Computed values

Pm-3m HoTl(110) on Pnma SrV2O6(101) / r²SCAN+rVV10 / shortest nearest-neighbour distance across the interface 2.05 Å / interface dipole potential step ΔV -0.133 eV
K0.5Ag0.5NbO3/K0.5Ag0.5TaO3 on AgNbO3(001) / a dielectric-dependent hybrid+SOC (remark: this method failed a lab check: barrier for electrons) / CBM of K0.5Ag0.5TaO3 relative to K0.5Ag0.5NbO3 0.664 eV
As(0001)/BaCu4S3(010) / r²SCAN+rVV10 / shortest nearest-neighbour distance across the interface 3.37 Å / interface dipole potential step ΔV 2.03 eV
R-3m CaGa2As2(10-14) on P4mm BaTiO3(100) / r²SCAN+rVV10 / W_sep 1.24 J m⁻² / shortest nearest-neighbour distance across the interface 2.14 Å / interface dipole potential step ΔV -0.170 eV
cubic KY3F10 / DFT (r2SCAN) / crystallographic density D_x 4.29 g/cm^3 / energy relative to competing phases -2 meV per atom / cohesive energy of the solid 5.87 eV per atom [experiment: density 4.28 g/cm³ (cubic, 300 K)]
MgI2(0001) on a MoSe2(0001) substrate / r²SCAN+rVV10 with HSE06 band edges / VBM of MgI2 relative to MoSe2 -1.49 eV / CBM of MgI2 relative to MoSe2 1.25 eV
Fd-3m Si(110) on Ia-3 Dy2O3(110) / r²SCAN+rVV10 / W_sep 2.01 J m⁻² / shortest nearest-neighbour distance across the interface 1.69 Å / interface dipole potential step ΔV 2.69 eV
R-3m KLaTe2(0001) on P21 Te2O5(001) / r²SCAN+rVV10 with HSE06 band edges / VBM of KLaTe2 relative to Te2O5 3.24 eV / CBM of KLaTe2 relative to Te2O5 1.86 eV
Sr4As2O(101)/AgInTe2(001) / r²SCAN+rVV10 / W_sep 1.10 J m⁻² / shortest nearest-neighbour distance across the interface 2.54 Å / interface dipole potential step ΔV -3.08 eV
junction between Ge and Si0.4375Ge0.4375Sn0.125 on Ge(001) / HSE06+SOC / CBM of Si0.4375Ge0.4375Sn0.125 relative to Ge -0.0895 eV / VBM of Ge relative to Si0.4375Ge0.4375Sn0.125 0.144 eV / calculated E_g(Ge) 0.716 eV / calculated E_g(Si0.4375Ge0.4375Sn0.125) 0.770 eV
V2O5(001) on a Ca2PI(0001) substrate / r²SCAN+rVV10 with HSE06 band edges / VBM of V2O5 relative to Ca2PI -1.86 eV / CBM of V2O5 relative to Ca2PI -1.35 eV
P63/mmc GaSe(0001) on I-42d AgGaS2(110) / r²SCAN+rVV10 / W_sep 0.204 J m⁻² / shortest nearest-neighbour distance across the interface 3.37 Å / interface dipole potential step ΔV -0.0708 eV
c-BN(100)/GaAs(100), fit 2 / r²SCAN+rVV10 / shortest nearest-neighbour distance across the interface 1.87 Å / interface dipole potential step ΔV 1.66 eV
InAlSe3 (space group P61, hexagonal) / r²SCAN+rVV10 / crystallographic density D_x 4.74 g/cm^3 / energy relative to competing phases -13 meV per atom / cohesive energy of the solid 3.75 eV per atom
Sc4PdPt2 (space group R-3m, rhombohedral) / DFT (r2SCAN) / average volume per atom 19.5 A^3/atom
WTeSe/PtSeTe van der Waals heterostructure / HSE06 with r²SCAN's spin-orbit shift / calculated E_g(PtSeTe) 1.13 eV / calculated E_g(WTeSe) 1.49 eV
AlTaO4 (space group Pbcn, orthorhombic) / an optimally tuned hybrid (PBE-based, with a spin-orbit correction) / calculated E_g,dir − E_g,fund (OT hybrid functional) 0.03 eV
BaO2H2(001)/SrCaGe(001) / r²SCAN+rVV10 / W_sep 1.07 J m⁻² / shortest nearest-neighbour distance across the interface 2.34 Å / interface dipole potential step ΔV -1.69 eV
Fd-3m MgSc2S4(100) on Fm-3m BaSe(100) / r²SCAN+rVV10 / W_sep 0.451 J m⁻² / shortest nearest-neighbour distance across the interface 2.57 Å / interface dipole potential step ΔV 1.62 eV
TiAl(101) deposited on rhombohedral perovskite-structured LaAlO3(11−20) / r²SCAN+rVV10 / equilibrium interfacial distance d_0 1.40 Å
Co2Si–AlSb(110) interface / DFT (r2SCAN) / interfacial energy 1.21 J m⁻²
Fm-3m Au(110) on Fdd2 Ag2O3(010) / r²SCAN+rVV10 (remark: this method failed a lab check: work of separation) / W_sep 1.93 J m⁻²
Fm-3m Pb(111) on P63/mmc MoS2(0001) / r²SCAN+rVV10 / shortest nearest-neighbour distance across the interface 3.25 Å / interface dipole potential step ΔV -0.768 eV
Au(110)/AgCu2PS4(010) / r²SCAN+rVV10 (remark: this method failed a lab check: work of separation) / W_sep 0.975 J m⁻²